gallium(III) antimonide in F-43m, #216, primary Ga recoil, bonded to 4 Sb, 144-atom cell at 0 K, kicked along [0.27 -0.77 1], 48° from pointing at a bonded neighbour, on a line that passes 1.1 Å from the Ga atom 4.2 Å ahead, one trajectory after a recoil of 7.57 eV | r2SCAN molecular dynamics | t(E<sub>pot</sub>,max) 232.9 fs | recoil atom displacement at peak potential energy 4.47 Å | minimum Ga–Ga distance reached in the cell 2.54 Å | minimum Ga–Sb pair separation r<sub>min</sub> attained in the simulation box 2.20 Å | minimum Sb–Sb distance reached in the cell 3.19 Å
AlSb in F-43m, recoiling Al atom, bonded to 4 Sb, 144-atom cell at 0 K, kicked along [1 1 0.17], 28° from pointing at a bonded neighbour, on a line that passes 0.5 Å from the Al atom 4.3 Å ahead, one trajectory after a recoil of 15.7 eV | r2SCAN molecular dynamics | t(E<sub>pot</sub>,max) 187.3 fs | recoil atom displacement at peak potential energy 5.60 Å | minimum Al–Al distance reached in the cell 2.23 Å | minimum Al–Sb pair separation r<sub>min</sub> attained in the simulation box 1.83 Å | minimum Sb–Sb distance reached in the cell 2.66 Å